First-principles data

1. MnFeCl4 [C2/m, No. 12]: rev-vdW-DF2+U computed bandgap 2.79 eV
2. NiCuAl3(11-20) surface [P3m1, No. 156], thickness t = 6.1 Å: PBEsol N(E) within ~0.2 eV of E_F 0.359 states/eV per atom
3. cubic GaP(110) surface, thickness t = 11.5 Å: LDA computed bandgap 0.98 eV; vs experimental value: GaP (F-43m): band gap 2.24 eV (p-type)
4. VMo2ReS8, isolated sheet: PET-OMat-S (machine-learned potential) formation energy per atom -0.84 eV per atom